r2SCAN+rVV10 with HSE06 band edges run on orthorhombic SrZrO3 (010) on top of Sr2In2O5 (100) finished: valence offset (film less substrate) = -0.509 eV, conduction offset (film less substrate) = 2.50 eV
r2SCAN+rVV10 with HSE06 band edges run on BeS (111)A on top of Al5C3N (0001), fit 2 finished: valence offset (film less substrate) = -0.290 eV, conduction offset (film less substrate) = 1.49 eV
r2SCAN+rVV10 with HSE06 band edges run on Cu2ZnSiS4 (010) on top of CaMg2N2 (0001) finished: valence offset (film less substrate) = -0.445 eV, conduction offset (film less substrate) = -1.05 eV
r2SCAN+rVV10 with HSE06 band edges run on SrNiF6 (11-20) on top of Na2S (111) finished: valence offset (film less substrate) = -2.87 eV, conduction offset (film less substrate) = -2.62 eV
r2SCAN+rVV10 with HSE06 band edges run on BeSe (110) on top of BaCu2O2 (100) finished: valence offset (film less substrate) = -2.18 eV, conduction offset (film less substrate) = -1.43 eV
r2SCAN+rVV10 with HSE06 band edges run on NaLuS2 (10-14) on top of InSbS3 (001) finished: valence offset (film less substrate) = 0.540 eV, conduction offset (film less substrate) = 1.64 eV
r2SCAN+rVV10 with HSE06 band edges run on zinc-blende BN (100) on top of tetragonal BaTiO3 (100) finished: valence offset (film less substrate) = 1.42 eV, conduction offset (film less substrate) = 3.93 eV
r2SCAN+rVV10 with HSE06 band edges run on P3m1 CuScS2(11-20) on F-43m InP(110) finished: valence offset (film less substrate) = 0.285 eV, conduction offset (film less substrate) = 0.751 eV
r2SCAN+rVV10 with HSE06 band edges run on Dy2O3 (110) on top of RbDyO2 (10-14) (remark: 4f levels left out) finished: valence offset (film less substrate) = -0.425 eV, conduction offset (film less substrate) = 0.0305 eV
r2SCAN+rVV10 with HSE06 band edges run on KInTe2 (100) on top of BaMg2P2 (0001) finished: valence offset (film less substrate) = -1.28 eV, conduction offset (film less substrate) = -1.42 eV
r2SCAN+rVV10 with HSE06 band edges run on BaHBr (001) on top of ZrSiO4 (110) finished: valence offset (film less substrate) = 2.48 eV, conduction offset (film less substrate) = 0.0665 eV
r2SCAN+rVV10 with HSE06 band edges run on P4mm BaTiO3(110) on P42/mnm SnO2(100) finished: valence offset (film less substrate) = 0.580 eV, conduction offset (film less substrate) = 1.01 eV